{"formula": "MgRh2Bi4", "sg": "R-3m, No. 166", "xc": "HSE06", "theoretical band gap [eV]": 0.0}
{"formula": "CdMn2Br6", "sg": "C2/m, No. 12", "case": "isolated sheet, 1 layer thick", "xc": "LDA", "theoretical band gap [eV]": 1.7}
{"formula": "Ca2Cu2Ga", "case": "(100) slab, thickness: approx. 8 Å", "xc": "HISS", "theoretical band gap [eV]": 0.0}
{"formula": "(110)-oriented K3Sb2 surface", "sg": "C2/c, No. 15", "case": "6.4 Å thin film", "xc": "vdW-DF-cx", "remark": "doubtful: the gap is so narrow that the bands may be crossed or inverted", "theoretical band gap [eV]": 0.1}
{"formula": "CaAg2SnGe", "sg": "Cmcm, No. 63", "xc": "LDA", "theoretical band gap [eV]": 0.0}
{"formula": "TaCu2Al", "sg": "P4mm", "case": "(110) surface, 6.0 Å film", "xc": "r2SCAN", "theoretical band gap [eV]": 0.0}
{"formula": "ZrTiCu", "sg": "P4/nmm, No. 129", "xc": "HSE06", "theoretical band gap [eV]": 0.0}
{"formula": "Nb3TeI7", "sg": "P3m1", "xc": "LDA", "theoretical band gap [eV]": 0.4}
{"formula": "PrTeCl", "sg": "P4/nmm, No. 129", "xc": "HSEsol", "theoretical band gap [eV]": 0.9}
{"formula": "Co2AlGa", "sg": "Fm-3m", "xc": "HSEsol", "theoretical band gap [eV]": 0.0}
{"formula": "(010)-oriented PBr5 surface", "sg": "Pbcm, No. 57", "case": "8.8 Å thin film", "xc": "HISS+SOC", "theoretical band gap [eV]": 3.0}
{"formula": "(110)-oriented TiRuRhIn surface", "sg": "F-43m, No. 216", "case": "8.8 Å thin film", "xc": "r2SCAN", "theoretical band gap [eV]": 0.0}
{"formula": "NaLuS2", "sg": "I41/amd, No. 141", "xc": "HSE06", "theoretical band gap [eV]": 3.2}
{"formula": "Ga4SiO8", "sg": "C2/m", "case": "(001) surface, 15.1 Å film", "xc": "HSE06", "theoretical band gap [eV]": 2.9}
{"formula": "(110)-oriented MgY5Sc4 surface", "sg": "P4/mmm, No. 123", "case": "4.9 Å thin film", "xc": "r2SCAN", "theoretical band gap [eV]": 0.0}
{"formula": "(001)-oriented ZrPtGe surface", "sg": "Pnma, No. 62", "case": "15.3 Å thin film", "xc": "HSE06", "theoretical band gap [eV]": 0.0}